F3 H1 K4 (Pm-3m, no. 221); r2SCAN; E_hull 6 meV atom⁻¹; energy of cohesion 3.31 eV atom⁻¹; theoretical density 2.29 g/cm3
As1 O4 Zr1 (Cm, no. 8); r2SCAN shifted to the HSE06 gap; index of refraction along b at a wavelength of 589 nm 1.85; refractive index (589 nm, nearly ⊥ ab plane) 1.88; principal refractive index at 589 nm (3° from a) 2.01
C10H12O2S4W (P-1); r2SCAN+rVV10; electron effective mass m_n* (density of states) 7.9 mₑ; effective DOS N_c (T = 300 K) 5.6e+20 cm⁻³; energy distance from the lowest conduction band to the next 0.01 eV; hole effective mass 2.4 mₑ; density of states effective mass of holes 3.2 mₑ; hole effective density of states (Nv) at 300 K 1.4e+20 cm⁻³
Ni4 Pd1 Pt3 (P4/mmm, no. 123); r2SCAN; Re(ε) at 633 nm -14; dielectric loss factor ε″ at 633 nm wavelength 18
Ag5 Y1 Zn2 (Immm, no. 71); r2SCAN; shortest Ag–Zn bond length 2.56 Å; shortest Y–Zn bond length 3.05 Å
ZnNiHfO4 (Imma); r2SCAN+U; absolute value of the nuclear quadrupole coupling constant of nickel 11.9 MHz; highest Ni NQR frequency 5.95 MHz; hafnium electric field gradient (V_zz) 15.3 ×10²¹ V/m²; EFG asymmetry parameter η at the Hf site 0.72; absolute value of the nuclear quadrupole coupling constant of hafnium 1243 MHz; highest Hf NQR frequency 252 MHz
Ga2 Ni3 (R-3m, no. 166); r2SCAN; Drude plasma frequency 4.96 eV; root-mean-square Fermi velocity 5.55 ×10⁵ m/s; ρλ 11.6 ×10⁻¹⁶ Ω m²; lowest free-carrier plasma energy 3.96 eV; maximum Drude plasma frequency 5.39 eV; ρλ product along the best axis 10.0 ×10⁻¹⁶ Ω m²
Pd5Zn4In (P4/mmm); r2SCAN; bare Drude plasma energy 6.50 eV; smallest eigenvalue of the unscreened plasma frequency tensor 5.94 eV; ħω of the lowest plasmon 11.94 eV; LSPR quality factor −ε′/ε″ (λ = 633 nm) 1.2; total solar absorptance of an opaque surface 29 %; visible light transmission (VLT) through a 10 nm film 48 %